Si(100)-(2×1), with one H on each dimer atom, then modified (H replaced by I: 0.8 per nm²), recoil ejection of SiI from the surface, kick along the outward normal to the group SiI as a whole, which has 3 Si-Si bonds to the surface and whose Si lies 2.29 Å below the highest atom, 1.18 nm² cell at 0 K by r2SCAN → average Si-Si bond length to the surface before the kick 2.37 Å, Si–I distance inside the group before the recoil kick 2.48 Å, summed Bader atomic charges of the moiety before the momentum kick -0.19 e